We ran r²SCAN-L on Pd4Ag4AlGa (Cmmm) and found that its DOS within ~0.4 eV of EF is 0.283 states/eV per atom and its mixing energy relative to Pd₂Ag₂Al and Pd₂Ag₂Ga in the I4/mmm structure is 1.098 meV per atom.
We ran MACE-MPA-0 (machine-learned potential) on In₃BN₄ (P4̄3m) and found that its longitudinal wave speed cL in a polycrystal is 6.056 km/s, its aggregate shear-wave velocity VS is 3.079 km/s and its Debye temperature (elastic) is 441.6 K.
When Al4P2AsSb (R3m) (+3% biaxial strain in the (0001) plane, other dimensions held) is calculated with DFT-PBEsol, the E_strain is 21.12 meV per atom and the average in-plane stress (tensile positive) is 4.606 GPa.
When TiNb₂Mg (P4/mmm) is calculated with DFT (r2SCAN), the mean atomic volume is 18.4 Å³ per atom.
When Zn₂AuAgZr₂ (P6̄m2) (at 2.5 GPa) is calculated with hybrid DFT (HSE06), the computed VBM–CBM gap is 0.00 eV.
We ran r²SCAN+SOC on VMg₃O₄ (Cmmm) (remark: not the ground state) and found that its largest atomic spin magnetic moment is 2.624 μ_B and its magnitude of the largest atomic orbital magnetic moment is 0.024 μ_B.
We ran PET-OMat-S (machine-learned potential) on Ga₃Zn₃SbAs₂S₃ (Cm) and found that its aggregate shear-wave velocity VS is 2.700 km/s and its Debye temperature (elastic) is 313.3 K.
When Sn2Pb3S2Te3 (Cm) is calculated with DFT (r2SCAN) (remark: without LO-TO splitting), the highest-frequency Γ mode without LO–TO splitting is 219 cm⁻¹.
We ran mBEEF on GaAlN2 (R-3m) and found that its mean atomic volume is 8.7 Å³ per atom.
We ran SCAN on BaAu3Ag2 (P6/mmm) (remark: doubtful: it includes the strain energy of another functional's geometry) and found that its heat of formation is -0.42 eV/atom.
We ran DFT-PBEsol on Tl₂SeSO₅ (P1) and found that its heat of formation is -0.96 eV/atom.
When TaRbF₃ (Pm3̄m) (-1.5% biaxial strain parallel to (001)) is calculated with hybrid DFT (HSE06) (remark: without LO-TO splitting), the highest-frequency Γ mode without LO–TO splitting is 458 cm⁻¹.